monoclinic Ca3Ag2F8 in P2/m
functional: HSE06
volume: 18.7 Å³ per atom